DFT results

Pt diffusion along the Σ11 (113)[1-10] symmetric tilt grain boundary in fcc Ir / RPBE (remark: the same calculation in r2SCAN missed its lab check) / Pt–V pair migration energy along [1-10] (Ir sites) 1.28 eV / Pt–V pair migration energy along [33-2] (Ir sites) 2.26 eV